Simulation summary

- CdZn3O4 (Amm2): PBEsol (remark: doubtful: the gap is so narrow that the bands may be inverted) hole effective mass mh* harmonically averaged over directions 0.199 m_0
- BiPO4(001) surface (Cmcm), 7.2 Å film: SevenNet-0 (machine-learned potential) surface energy σ 0.29 J/m^2